r²SCAN+rVV10 predicts that C6H16O4SSn (P-1) has an energy separation between the two highest valence bands of 0.04 eV.
r²SCAN+rVV10 gives Ba5Sb2O2 (P4/mmm) an energy separation between the two highest valence bands of 0.00 eV.
r²SCAN predicts that Fr2CdFe(CN)6 (Fm-3m) has an energy separation between the two highest valence bands of 0.00 eV.
r²SCAN+rVV10 gives TlScP₂S₆ (Fdd2) an energy separation between the two highest valence bands of 0.00 eV.
r²SCAN predicts that IrSi₃P₂ (P1) has an energy separation between the two highest valence bands of 0.52 eV.
r²SCAN+rVV10 gives Ba2ZnP2 (Ibam) an energy separation between the two highest valence bands of 0.02 eV.
r²SCAN predicts that Pd₃Se₂S (P4₂/mbc) has an energy separation between the two highest valence bands of 0.00 eV.
r²SCAN gives Rb₂LiScF₆ (Fm3̄m) an energy separation between the two highest valence bands of 0.00 eV.